Calculated properties

Within r2SCAN meta-GGA, Zn3Sn2O7(001) (Cmc2_1) (remark: may be polar) is found to have a surface energy of 1.5 J/m2. Within r2SCAN+rVV10, ScIn2Cl5 (Pnma) is found to have a density-of-states mass of the electrons of 5.67 mₑ, a density-of-states mass of the holes of 6.06 mₑ, an electrons' least distance to the next band, among the states near their edge of 0.00 eV, an electron mass in the lightest direction of 0.88 mₑ, a distance from the electrons' edge to the other spin's of 0.00 eV and an electrons' distance to the next band at their edge of 0.00 eV. Within r2SCAN+rVV10, ordered PtSe0.25S0.75 (P-4m2) is found to have a bulk modulus of 142 GPa. monoclinic rubidium tantalate was studied in r2SCAN, harmonic, where its lowest optical phonon at Γ (negative if imaginary) by r2SCAN equals 44 cm⁻¹, its highest phonon at Γ without the LO shift by r2SCAN equals 876 cm⁻¹, its lowest phonon among the waves that double the cell (negative if imaginary) by r2SCAN equals -15 cm⁻¹, its most imaginary phonon (negative, or 0 if there is none) by r2SCAN equals -15 cm⁻¹ and its top of the phonon spectrum by r2SCAN equals 903 cm⁻¹. Within HSE06 hybrid DFT, Ca3Al3N5 (P-1) is found to have a calculated least direct gap of 3.96 eV. TiFeAs (P-62m) (gap: HSE06, wavelength: 248, period: 100, width: 30, height: 150) was studied in an index that was given by hand (remark: with an index that was given by hand), where its wire-grid extinction ratio at 248 nm equals 28.6 dB, its wire-grid transmittance at 248 nm equals 47 %, its film's refractive index n at 248 nm equals 1.92 and its film's extinction coefficient k at 248 nm equals 2.49. Within r2SCAN+U, Ca4MnTiO8 (Cmmm) is found to have a calculated band gap of 2.4 eV. Within r2SCAN meta-GGA, Sc3SnB(210) (Pm-3m) is found to have a surface energy of 1.8 J/m2. In experiments on SrAg2SiS4 (I-42m), the density is 4.379 g/cm³ (tetragonal, X-ray density). Within r2SCAN meta-GGA, SrAg2SiS4 (I-42m) is found to have a density of 4.35 g/cm³ and a cohesive energy of 4.02 eV/atom. CuZnMoO5 (C2/m) was studied in r2SCAN+U, where its density equals 4.59 g/cm³ and its energy above competing phases equals 51 meV/atom. Within r2SCAN meta-GGA, NdHf2N3(10-11) (P-3m1) is found to have a work function of 2.6 eV. The (110) surface of Ca5In2Sb6 (Pbam) (another cut) was studied in r2SCAN+rVV10, where its surface energy equals 0.7 J/m2. Within r2SCAN meta-GGA, samarium pyrosilicate(10-1) (P2_1/c) (remark: 4f levels left out) is found to have an ionization potential of 7.2 eV. BiPdSbO6 (P312) was studied in r2SCAN meta-GGA, where its lattice thermal conductivity in its best direction at 300 K by the Boltzmann equation in r2SCAN equals 7.67 W/(m K). Within Boltzmann equation in r2SCAN+rVV10, As2O5 (P212121) is found to have a share of the lattice thermal conductivity that is tunnelling between modes at 300 K by the Boltzmann equation in r2SCAN of 7.85 %, a ratio of the best direction's lattice thermal conductivity to the worst's at 300 K by the Boltzmann equation in r2SCAN of 3.88, a lattice thermal conductivity in its worst direction at 300 K by the Boltzmann equation in r2SCAN of 2.43 W/(m K), a mean width of the phonons, as a share of their frequency, in r2SCAN with dispersion forces at 300 K of 1.5 % and a mean lattice thermal conductivity in r2SCAN with dispersion forces at 300 K of 5.06 W/(m K). ordered Hg0.4Cd0.4Zn0.2Te (I-4m2) was studied in r2SCAN meta-GGA, where its calculated band gap equals 0.4 eV.